niobium metal (space group No. 229), freestanding (110) thin film (t = 1.17 nm), slab of 5 atomic layers, ordered F adlayer (6.4 atoms/nm²) on the top surface | DFT (r2SCAN) | relaxed interlayer distance between layers 1 and 2 from the top 2.277 angstrom | relaxed interlayer distance between layers 2 and 3 from the top 2.342 angstrom | relaxed interlayer distance between layers 3 and 4 from the top 2.354 angstrom
an O vacancy with added F near the interface of amorphous La2O3 on amorphous SiO2, 6.1 Å into the amorphous La2O3 from interface 1 | hybrid DFT (HSE06) (remark: one site in one model; includes a wider rearrangement of the stack; not checked against measurements) | binding energy E$_b$ referenced to an isolated F atom, positive for a bound state, with the defect charge unchanged at +1 6.95 eV | E$_b$(F) at E$_F$ = E$_C$ of a-La$_2$O$_3$ (vs. free F atom, E$_b$ > 0 means bound) 5.39 eV
hafnium orthosilicate (space group No. 141), F-on-O substitution neighboring H at an interstitial site, charge +1, spin 1/2, about C1 symmetry, nucleus: O with 1 Si at 1.61 Å and 2 Hf at 2.15 to 2.25 Å, 2.06 Å from the atom with the most spin | DD-PBE0 on HSE06 geometries (remark: this charge is never the stable one) | ¹⁷O Fermi contact term -47.1 MHz | anisotropic part b of the ¹⁷O hyperfine interaction (A∥ = a$_{iso}$ + 2b) -15.2 MHz | e²qQ/h for ¹⁷O -3.01 MHz | spin density integrated over the atom's Voronoi cell 0.084 electrons
SiHCl$_3$* ⟶ SiHCl$_2$* + Cl* on a 8.7 nm⁻² Cl-precovered, Si-terminated NiSi$_2$(111) surface, surface cell area 1.15 nm² | harmonic transition-state theory on RPBE//rev-vdW-DF2 (remark: the barrier may be too high, as the path starts above the reactants' lowest state; the surface itself rearranges; the layer rearranges into a higher form than its reference, and a lower one may exist) | common logarithm of the reaction probability per surface collision from the gas phase at 300 °C, layer blocking not included -44.7
polar orthorhombic (Pca21) Hf0.75Zr0.25O2 with Ca on 3.12% of the cation sites and compensating vacancies on 1.56% of the O sites, stress-free, one quasi-random Hf23Zr8CaO63 cell, uniform polarization reversal with oxygen crossing the cation planes, through Pbcm | DFT (r2SCAN) (remark: not checked against measurements) | energy barrier to polarisation reversal, ΔE$_b$ 167.7 meV per formula unit | end-point energy difference of the switching path (final minus initial) at fixed dopant arrangement -1.7 meV per formula unit | ferroelectric polarization P$_s$ along c, half of the total reversal 2P_s 67.2 μC cm⁻²
regular Si atom (as a self-trapping site) near the interface of SiO2 on the polar faces of 4H-SiC (model 3), 2.6 Å into amorphous SiO$_2$ from interface 1 (Si face, (0001), of 4H-SiC), site bonded to 4 O | HISS (remark: one site in one model; shallow levels aren't counted) | equilibrium defect charge for any Fermi-level position in the band gap of 4H-SiC 0.00 e
aqueous ligand exchange reaction [WO$_4$]²⁻ + C$_3$H$_6$O$_3$ → [WO$_3$(C$_3$H$_4$O$_3$)]²⁻ + H$_2$O, ligand, in any protonation state: L-lactate | DLPNO-CCSD(T)/CBS//B3LYP-D4 plus ωB97M-V/SMD solvation with no outer waters (remark: not checked against measurements, and ωB97M-V/SMD's mean absolute error on binding constants is 9.3 log units) | log K at 25 °C 7.6
amorphous In-Zn oxide (In:Zn = 2:1), Zn atom (bonded to 4 O; 3.60 Å from the defect) at an O vacancy (charge 0; the missing O was bonded to 3 In; nearest metals In at 1.6 Å, In at 2.0 Å, In at 2.1 Å, Zn at 3.6 Å and Zn at 3.6 Å) | DFT (r2SCAN) (remark: such values missed their lab check; a learned potential made the glass; the sign means little, as η is near 1) | QCC C_Q for Zn-67 11.2 MHz | electric-field-gradient (EFG) asymmetry η 0.98
hydroxylated wurtzite ZnO(10-10), with 3.0 terminal OH, 3.0 bridging OH and 3.0 H2O per nm², etch step *Zn + *OH + HF(g) → *Zn-F + H2O(g) (HF turning OH into H2O), 1.34 nm² surface cell | r²SCAN+rVV10 | ΔZPE‡ (relative to the adsorbed state) 0.00 eV | zero-point vibrational energy (ZPVE) contribution to the transition state energy relative to isolated reactants 0.06 eV | ΔE$_{ZPE}$ of adsorption into the pre-reaction state 0.06 eV | zero-point vibrational energy (ZPVE) correction to the reaction energy, with reactants and products at infinite separation 0.01 eV
wurtzite GaN (space group P63mc), Sc on Ga's site next to a vacancy of Ga, in its lowest form at each charge | DFT (r2SCAN) (remark: not checked against measurements) | Ω$_{rel}$ for q = -1 with E$_F$ at the valence-band maximum 7.3 Å3 | charge-state -1 relaxation volume, Fermi level pinned to the conduction band edge 1.6 Å3 | strain derivative of the defect formation energy, dE_f/dε, for biaxial tension in the (001) plane, q = -1, E$_F$ at the VBM -162 meV/% | rate of change of the formation energy with uniaxial-stress tensile strain along [100], q = -1, Fermi energy at the valence band edge, lowest value over orientations -56 meV/% | maximum strain derivative of the defect formation energy over orientations, uniaxial tension along [100], charge state -1, Fermi level at the VBM -53 meV/%
gaseous Ga(O)H, name: hydridooxogallium | G0W0@ωB97X-D3(BJ)//ωB97X-D3(BJ) | ionization energy of occupied level 1, counted from the highest, degenerate levels grouped 10.2 eV
reaction Rh(EtCp)(chd)* → Rh(cyclo[CH2CHCHCHCHCH])(EtCp)* + H* on Rh(211) precovered with 11.2 H per nm², 1.78 nm² cell, chd: 1,3-cyclohexadiene | RPBE//rev-vdW-DF2 (remark: the barrier may be far too high, as the path may not begin at the reactant's lowest pose; only an estimate, as no saddle converged; it binds differently on the clean surface; further bonds break past the saddle) | transition-state destabilization relative to the clean surface, both energies referenced to the gas (positive = less stable) 1.37 eV